Simulation summary

With DFT (r2SCAN), we obtain for Ca3AgGa in Cmcm a nearest-neighbour Ca–Ga distance of 3.11 Å and a nearest-neighbour Ca–Ag distance of 3.14 Å.
With r²SCAN+U+rVV10, we obtain for KMnSn2Cl8 in P-1 a nearest-neighbour Mn–Cl distance of 2.29 Å, a nearest-neighbour Sn–Cl distance of 2.57 Å and a nearest-neighbour K–Cl distance of 3.19 Å.
Calculations on ZnCo2Hf in P4/mmm with DFT (r2SCAN) yield a nearest-neighbour Co–Zn distance of 2.60 Å and a nearest-neighbour Hf–Co distance of 2.60 Å.
With r²SCAN+U+rVV10, we obtain for CrMnBr6 in C2/m a nearest-neighbour Cr–Br distance of 2.51 Å and a nearest-neighbour Mn–Br distance of 2.57 Å.
Calculations on PdNaRbSb2 in Cmcm with r²SCAN+rVV10 yield a nearest-neighbour Pd–Sb distance of 2.72 Å, a nearest-neighbour Na–Sb distance of 3.15 Å and a nearest-neighbour Rb–Sb distance of 3.74 Å.
Calculations on Sn3Pt2IrLa3 in P-62m with DFT (r2SCAN) yield a nearest-neighbour Ir–Sn distance of 2.80 Å, a nearest-neighbour Pt–Sn distance of 2.96 Å and a nearest-neighbour La–Pt distance of 3.12 Å.
Calculations on Zr in Ibam with DFT (r2SCAN) yield a dNN(Zr–Zr) of 2.98 Å.
With DFT (r2SCAN), we obtain for NpAcBa2O6 in P21/c a nearest-neighbour Np–O distance of 2.14 Å, a nearest-neighbour Ac–O distance of 2.49 Å and a nearest-neighbour Ba–O distance of 2.65 Å.